According to hybrid DFT (HSE06), Ni16CoFe6Si7O40 (Imm2, no. 44) has a calculated bandgap of 1.57 eV. At the r2SCAN+rVV10 level, HfMoTe5 (Pmn2_1, no. 31) (no spin) shows an E_f of -0.52 eV atom⁻¹. According to DFT (r2SCAN), beta-LiAsSe2 has an E_f of -0.64 eV atom⁻¹. According to DFT (r2SCAN), Ag5Au3Si2 (Pmma, no. 51) has an atomic volume of 18.0 Å3/atom. At the DFT (r2SCAN) level, InIrO (P-1) shows a theoretical density of 11.92 g cm⁻³, a formation energy ΔEcp relative to the most competing phases of 76 meV atom⁻¹, an energy of cohesion of 5.12 eV atom⁻¹ and a total DOS at the Fermi energy of 0.32 per eV per atom. At the DFT (r2SCAN) level, SrAgAuGe (Pmmn, no. 59) shows a theoretical density of 8.31 g cm⁻³, a formation energy ΔEcp relative to the most competing phases of 25 meV atom⁻¹, an energy of cohesion of 3.53 eV atom⁻¹ and a total DOS at the Fermi energy of 0.37 per eV per atom. At the r2SCAN+rVV10 level, arsenopyrite-type rhodium diphosphide shows an atomic volume of 15.0 Å3/atom. At the r2SCAN+rVV10 level, Y2ZrGeSe6 (R3, no. 146) (no spin) shows a calculated bandgap of 1.31 eV.